First-principles data

r2SCAN+rVV10 gives the reaction Ga-O + HF → Ga-F + H-O of one molecule with one Ga-O bond in amorphous Ga2O3 (at one 1.79 Å bond picked for a low transition state, with the attacked Ga bonded to 4 O, and the leaving O to 2 Ga at an angle of 103° to the bond) (remark: this method missed its lab check on reaction energies; a learned potential made the glass; other bonds change too; the search is unsure in glasses with a metal; the molecule falls apart with next to no barrier; the attacked bond doesn't fully break) a ΔrG at 25 °C and gas partial pressures of 1 bar each of -1.04 eV, a ΔrG at 400 °C and gas partial pressures of 1 bar each of -0.46 eV and a ΔrG at 900 °C and gas partial pressures of 1 bar each of 0.28 eV.
harmonic transition-state theory on rev-vdW-DF2 predicts that the reaction Ru(hfac)2(CO)2* → Ru(CF3C(O)CC(CF3)O)(hfac)(CO)2* + H* on Ru(0001) precovered with 3.8 NH per nm² (1.59 nm² cell, hfac: hexafluoroacetylacetonate) (remark: this method missed its lab check on clean surfaces' barriers; any barrier to entering the layer is left out; may be too fast, as any rise to the separated fragments isn't counted) has a log10 γ (reaction probability per gas-phase collision with the surface, no blocking by the layer, 300 °C) of 0.0.
r2SCAN predicts that F bound to the N vacancy in vanadium(III) nitride (P-6m2) (F next to 6 V and 8 N) (remark: not checked against measurements) has a ZPE-uncorrected E_bind(F_i–vacancy) with attraction taken as positive of 5.61 eV and an interstitial F–vacancy binding energy including zero-point energy (positive = attractive) of 5.66 eV.
r2SCAN predicts that Pt replacing Al in ordered Ga0.75Al0.25P (P-43m) (an ordered alloy) has a Bader charge on Pt for defect charge state q = +2 of -0.24 e, a Bader charge on Pt for defect charge state q = -2 of -0.42 e and a Bader charge on Pt for defect charge state q = -3 of -0.55 e.